DFT results

Q: What does PBEsol give for cubic TiW (Pm-3m, cubic)?
A: The density of electronic states g(E) within roughly 0.4 eV on either side of the Fermi level is 1.427 states/eV per atom.

Q: What does r2SCAN give for the Ge_Sb defect (5-fold site) in tetragonal LaPd2Sb2 (P4/nmm, tetragonal) (6.25% Ge doping)?
A: The density of electronic states g(E) within roughly 0.4 eV on either side of the Fermi level is 0.393 states/eV per atom.

Q: What does PBEsol give for a neutral Ga vacancy (4-fold site) in GaAlNAs (P3m1) (32-atom cell)?
A: The density of electronic states g(E) within roughly 0.4 eV on either side of the Fermi level is 0.136 states/eV per atom.

Q: What does PBE give for D022 VAl3 (I4/mmm)?
A: The density of electronic states g(E) within roughly 0.4 eV on either side of the Fermi level is 0.294 states/eV per atom.

Q: What does revPBE give for the Au_Pd defect (site 2 of 4) in monoclinic ordered PdSi0.25Ge0.75 (P21/m, monoclinic) (6.25% Au doping)?
A: The density of electronic states g(E) within roughly 0.4 eV on either side of the Fermi level is 0.285 states/eV per atom.

Task: estimate the r2SCAN result for the Vac_Al⁰ defect (12-fold site) in monoclinic La3Al11 (C2/m, monoclinic) (simulation box of 28 atoms).
Answer: density of electronic states g(E) within roughly 0.4 eV on either side of the Fermi level 0.321 states/eV per atom

Q: What does r2SCAN give for B substituting for C in Si3C (P3m1) (1 in 9)?
A: The density of electronic states g(E) within roughly 0.4 eV on either side of the Fermi level is 0.157 states/eV per atom.

Q: What does LDA give for the Mo_Nb⁰ defect in hexagonal NbMoS4 (P-6m2, hexagonal) (simulation box of 24 atoms) (remark: doubtful)?
A: The density of electronic states g(E) within roughly 0.4 eV on either side of the Fermi level is 0.306 states/eV per atom.